When ZB-AlGaN₂ of thickness 10 µm with 1 × 10¹⁶ dopants per cm³ is calculated with Golden-rule ionisation rates on PBE orbitals with energies corrected to HSE06, the hole-initiated impact ionisation threshold (Eth,h) is 5.27 eV. When a 1×10¹⁶ cm⁻³ doped, 10-µm-thick layer of 4H carbon is calculated with Golden-rule ionisation rates on PBE orbitals with energies corrected to HSE06, the hole-initiated impact ionisation threshold (Eth,h) is 7.98 eV.